First-principles data

LuPt in Pnma by r²SCAN -> ΔE_f -1.38 eV atom⁻¹; vs experimental value: formation enthalpy -236.8 kJ/mol (298 K, high temperature calorimetry)
Sc4SnS2 in Cmcm by r²SCAN+rVV10 -> ΔE_f -1.52 eV atom⁻¹
titanium monophosphide in P6₃/mmc by r²SCAN+rVV10 -> ΔE_f -1.33 eV atom⁻¹; vs experimental value: formation enthalpy -283 kJ/mol (hexagonal, 298 K)
TaAl in Cmmm by r²SCAN -> ΔE_f -0.28 eV atom⁻¹; vs experimental value: TaAl (phase not stated): formation enthalpy -19.2 kcal/mol (298 K)
Fe2Al3 in I4/mmm by OFR2 -> ΔE_f -0.30 eV atom⁻¹
titanium niobium oxide in P1 by r²SCAN -> ΔE_f -3.02 eV atom⁻¹
CrHf₂O₆ in P1̄ by r²SCAN+U -> ΔE_f -3.16 eV atom⁻¹
Ba3Bi2O in Pbam, no spin by r²SCAN -> ΔE_f -1.66 eV atom⁻¹
In₃SbSe₂ in Immm by r²SCAN -> ΔE_f -0.44 eV atom⁻¹
Tb32AgPo31 in Pm-3m by r²SCAN+rVV10 -> ΔE_f -1.15 eV atom⁻¹
Mg₂Cu in Fddd by r²SCAN -> ΔE_f -0.10 eV atom⁻¹; vs experimental value: formation enthalpy -6.95 kcal/mol (298 K)
Ni₂ZnSi₂ in P3̄m1 by r²SCAN -> ΔE_f -0.38 eV atom⁻¹
KCdZn2(BO3)2F in P-31c by r²SCAN -> ΔE_f -2.20 eV atom⁻¹
Ba3AlO5 in I4/mcm by r²SCAN -> ΔE_f -2.84 eV atom⁻¹
SrSiO3 in P-1 by HSE -> ΔE_f -3.11 eV atom⁻¹; vs experimental value: SrSiO3 (C2/c): formation enthalpy -1601 kJ/mol (298 K)
CdAsP in Pna2₁ by r²SCAN+rVV10 -> ΔE_f -0.12 eV atom⁻¹